{"formula": "fluorite CdF2", "sg": "Fm-3m", "case": "(111) surface, 19.0 Å film", "measured": "CdF2 (fluorite, Fm-3m): electron affinity 4 eV (single crystal, photoemission yield)", "xc": "DFT-r2SCAN", "electron affinity χ [eV]": 4.70}
{"formula": "hexagonal MoRuN2", "sg": "P6_3/mmc", "case": "v_Ru^{0}, 32-atom cell, from the pure elements", "xc": "PET-MAD-S 1.6 (machine-learned potential)", "E_form [eV]": -3.33}
{"formula": "rhombohedral ScInGa2O6", "sg": "R3", "xc": "LAK", "remark": "doubtful: the cell isn't fully relaxed", "average volume per atom [Å3/atom]": 11.2}
{"formula": "monoclinic WMoO6", "sg": "Pm", "case": "freestanding sheet, 1 layer", "xc": "rVV10", "nearest-neighbor distance averaged over all atoms [Å]": 1.791, "vertical distance between the top and bottom atoms [Å]": 6.443, "lattice parameter a [Å]": 3.732, "lattice parameter b [Å]": 3.856}
{"formula": "rhombohedral LiBiF6", "sg": "R-3", "case": "v_Li^{0}, 32-atom cell, from the pure elements", "xc": "SevenNet-0 (machine-learned potential)", "E_form [eV]": 6.55}
{"formula": "TaNbCN", "sg": "R3m", "xc": "DFT-PBEsol", "ΔHf [eV/atom]": -0.95}
{"formula": "monoclinic NiCu5", "sg": "C2/m", "case": "(0 1 0) surface, 5.4 Å film", "xc": "DFT-r2SCAN", "remark": "doubtful: it includes the strain energy of another functional's geometry", "surface formation energy [J m-2]": 1.88}
{"formula": "Mo3SeS2Te3", "case": "freestanding sheet", "xc": "DFT-PBEsol", "remark": "doubtful: the cell and its end members may not have kept one structure", "enthalpy of mixing from the two-dimensional end members MoSeTe and MoSTe of the same structure type [meV per atom]": -3.196}